monoclinic (P21/c) HfO2 with Sc on 6.25% of the cation sites and Nb on 6.25% of the cation sites, stress-free, one quasi-random Hf28Sc2Nb2O64 cell by r2SCAN+rVV10 → mean Z* of Sc 3.98 e, mean Z* of Hf 5.17 e, mean Z* of Nb 6.18 e, mean Z* of O -2.58 e
P42/nmc tetragonal HfO2, Sc on 6.25% of cation sites, compensating O vacancies on 1.56% of O sites, coherent with the (111) plane of the polar phase at -2% biaxial strain, in its own most stable orientation, one SQS supercell (Hf30Sc2O63) by r2SCAN+rVV10 (remark: the tetragonal cell is distorted, and is tetragonal only on average) → mean Z* of Sc 3.94 e, mean Z* of Hf 5.18 e, mean Z* of O -2.59 e
tetragonal (P42/nmc) Hf0.5Zr0.5O2 with Sc on 6.25% of the cation sites and compensating vacancies on 1.56% of the O sites, clamped to the polar phase's (001) plane at -1% biaxial strain, in its own lowest orientation, one quasi-random Hf15Zr15Sc2O63 cell by r2SCAN+rVV10 → mean Z* of Sc 3.97 e, mean Z* of Hf 5.28 e, mean Z* of Zr 5.39 e, mean Z* of O -2.67 e
tetragonal (P42/nmc) HfO2 with Sc on 3.12% of the cation sites and Nb on 3.12% of the cation sites, stress-free, one quasi-random Hf30ScNbO64 cell by r2SCAN+rVV10 → mean Z* of Sc 4.04 e, mean Z* of Hf 5.29 e, mean Z* of Nb 6.03 e, mean Z* of O -2.64 e
tetragonal (P42/nmc) Hf0.5Zr0.5O2 with Sc on 12.5% of the cation sites and compensating vacancies on 3.12% of the O sites, clamped to the polar phase's (111) plane at -2% biaxial strain, in its own lowest orientation, one quasi-random Hf14Zr14Sc4O62 cell by r2SCAN+rVV10 → mean Z* of Sc 3.89 e, mean Z* of Hf 5.25 e, mean Z* of Zr 5.36 e, mean Z* of O -2.65 e